First-principles data

formula & symmetry & system & functional & lattice constant a [Å] & lattice constant c [Å] & mean distance from the doped site to its 6 nearest neighbours [Å] & change in volume per atom [%] \\
\hline
MoN & P63/mmc & Nb replacing Mo (site 1 of 2), 1 in 16 & LDA & 2.822 & 11.25 & 2.137 & 0.489 \\